{"compound": "YAG (Al5Y3O12)", "space_group": "Ia-3d, #230", "system": "Ni-for-Y substitution", "method": "HSE06", "remark": "this charge state isn't settled", "distance between Ni and its nearest neighbor O in the +4 charge state [angstrom]": 1.84, "displacement of Ni from the lattice site in charge state +4 [angstrom]": 0.65}